an As_2O≡Ga• centre near the interface of Al₂O₃ on cation-terminated In₀.₅Ga₀.₅As(001) (0.5 Å into the In0.5Ga0.5As from interface 2, the lower cation-terminated (001) face of In0.5Ga0.5As against Al2O3, total charge +1, reaction: Ga-H + H on an anion → bare Ga + H2) was studied in HSE (remark: one path at one site in one model; not checked against measurements), where its initial state (IS) energy with the zero set at the noninteracting neutral dangling bond, gas-phase H₂ and In₀.₅Ga₀.₅As valence-band-edge hole equals -1.71 eV, its transition state (TS) energy with the zero set at the non-interacting neutral dangling bond, gas-phase H₂ and In₀.₅Ga₀.₅As valence-band-edge hole equals -0.80 eV and its relative energy of the final state (zero = isolated neutral dangling bond + H₂ gas + hole at EV of In₀.₅Ga₀.₅As) equals -1.10 eV.